DFT results

Ti2ZrGe(010) surface (Cmcm) | the study of adsorption in HSE06+D4 (starting from r²SCAN's structures) | adsorption energy of H by HSE06+D4: -0.60 eV